First-principles data

DFT-PBEsol predicts that Au8Sn(100) surface in I4/mmm (8.8 Å thick film) has a surface energy of 1.03 J/m².
PET-MAD-S 1.6 (machine-learned potential) gives Hf4CN3(10-10) surface in P-3m1 (5.5 Å thick film) a surface energy of 2.59 J/m².
hybrid DFT (HSE06) gives Ba3Au(11-20) surface in R-3m (13.8 Å thick film) (remark: doubtful: it includes the strain energy of another functional's geometry) a surface energy of 0.37 J/m².
HISS predicts that ordered Cd0.2Hg0.2Zn0.6Te(11-20) surface in R3m (8.8 Å thick film) (remark: doubtful: it includes the strain energy of another functional's geometry) has a surface energy of 0.24 J/m².
BEEF-vdW gives Tl2PtCl5Br(100) surface in I4mm (13.8 Å thick film) (remark: doubtful: it includes the strain energy of another functional's geometry) a surface energy of 0.15 J/m².
DFT-PBEsol gives La2PtSn2(010) surface in C2/m (9.3 Å thick film) a surface energy of 1.21 J/m².
DFT-PBEsol predicts that CoCu3(010) surface in C2/m (3.7 Å thick film) has a surface energy of 2.13 J/m².
optPBE-vdW predicts that TaW2(001) surface in C2/m (12.1 Å thick film) (remark: doubtful: it includes the strain energy of another functional's geometry) has a surface energy of 3.42 J/m².
PET-OMat-S (machine-learned potential) gives HfNb6Mo2(001) surface in C2/m (9.3 Å thick film) a surface energy of 2.20 J/m².
rSCAN predicts that ordered Ga0.2Al0.8N(100) surface in I-4 (13.9 Å thick film) (remark: doubtful: it includes the strain energy of another functional's geometry) has a surface energy of 4.39 J/m².
HISS predicts that the (10-11) surface of W7Cr6 in R-3m (8.2 Å film) (remark: doubtful: it includes the strain energy of another functional's geometry) has a surface energy of 3.59 J/m².
DFT (r2SCAN) predicts that the (110) surface of Na3LiWO5 in P-1 (8.7 Å film) has a surface energy of 0.52 J/m².
PET-OMat-S (machine-learned potential) gives the (10-10) surface of UCuGa in P63/mmc (11.9 Å film) a surface energy of 1.29 J/m².
HISS predicts that ordered Zr0.8Ti0.2C(110) surface in I4/mmm (4.6 Å thick film) (remark: doubtful: it includes the strain energy of another functional's geometry) has a surface energy of 1.74 J/m².
DFT (r2SCAN) predicts that Pt3AuSb8(0001) surface in R-3 (3.8 Å thick film) has a surface energy of 0.59 J/m².
DFT (r2SCAN) gives Ti4RuFe3(110) surface in P4/mmm (6.3 Å thick film) (remark: doubtful) a surface energy of 2.49 J/m².
DFT (r2SCAN) gives Ru3Rh2CoAl6(001) surface in Immm (18.8 Å thick film) a surface energy of 2.38 J/m².
DFT (r2SCAN) gives Zr5TaZn4(110) surface in P4/mmm (4.7 Å thick film) a surface energy of 1.80 J/m².
hybrid DFT (HSE06) gives the (11-20) surface of TaNbC2 in R3m (4.6 Å film) (remark: doubtful: it includes the strain energy of another functional's geometry) a surface energy of 3.66 J/m².
AM05 predicts that the (11-20) surface of Cd3HgS2Te2 in P3m1 (6.5 Å film) (remark: doubtful: it includes the strain energy of another functional's geometry) has a surface energy of 0.20 J/m².
PET-MAD-S 1.6 (machine-learned potential) gives the (100) surface of CsK2Au2 in Cmc21 (10.3 Å film) a surface energy of 0.23 J/m².
hybrid DFT (HSE06) predicts that BaSi2(001) surface in P4332 (5.0 Å thick film) (remark: doubtful: it includes the strain energy of another functional's geometry) has a surface energy of 0.76 J/m².
DFT (r2SCAN) predicts that TiPd2Zn3(110) surface in P4mm (9.0 Å thick film) has a surface energy of 1.25 J/m².
PET-OMat-S (machine-learned potential) gives the (10-10) surface of Mg5Bi in P-62m (14.4 Å film) a surface energy of 0.60 J/m².
DFT (LDA) gives Ti5InBi2(101) surface in I4/mcm (12.0 Å thick film) (remark: doubtful: it includes the strain energy of another functional's geometry) a surface energy of 1.46 J/m².
DFT (LDA) gives Sc3GeTe2(001) surface in Fddd (12.0 Å thick film) (remark: doubtful: it includes the strain energy of another functional's geometry) a surface energy of 1.51 J/m².
DFT-PBEsol predicts that SrCoSeO6(11-20) surface in P312 (7.3 Å thick film) has a surface energy of 0.90 J/m².
DFT (r2SCAN) predicts that V4N2PAs(11-20) surface in P-6m2 (6.0 Å thick film) has a surface energy of 1.70 J/m².
r2SCAN+D3(BJ) predicts that CuZn2P2O8(001) surface in P-1 (18.4 Å thick film) has a surface energy of 0.56 J/m².
DFT (r2SCAN) predicts that Ta2VFe3(10-10) surface in P63/mmc (4.2 Å thick film) (remark: doubtful: it includes the strain energy of another functional's geometry) has a surface energy of 2.98 J/m².
hybrid DFT (HSE06) predicts that the (11-20) surface of Ca3Mg4Y2 in P-3m1 (11.0 Å film) (remark: doubtful: it includes the strain energy of another functional's geometry) has a surface energy of 0.73 J/m².
DFT (r2SCAN) predicts that Nb4Mo3Ru2(0001) surface in P-3m1 (8.2 Å thick film) has a surface energy of 3.47 J/m².